Computed values

monoclinic SnLa₂CaN (P2/m), P incorporated on the N sublattice (P(N)), 1-in-6 replacement
functional: r2SCAN-L
density of states N(E) averaged over approximately EF ± 0.4 eV: 0.521 states/eV per atom

tetragonal ordered TiVGe₀.₅Si₀.₅ (P4mm), neutral Ge monovacancy (v(Ge)), 24-atom supercell
functional: r2SCAN+rVV10
density of states N(E) averaged over approximately EF ± 0.4 eV: 0.726 states/eV per atom

tetragonal NiCoCaSi₂ (I4̄m2), neutral Ca monovacancy (V(Ca)), 25-atom supercell
functional: HSE
density of states N(E) averaged over approximately EF ± 0.4 eV: 0.413 states/eV per atom

monoclinic Pb₈ScZr₇ (Cm)
functional: MS-B86bl
density of states N(E) averaged over approximately EF ± 0.4 eV: 0.452 states/eV per atom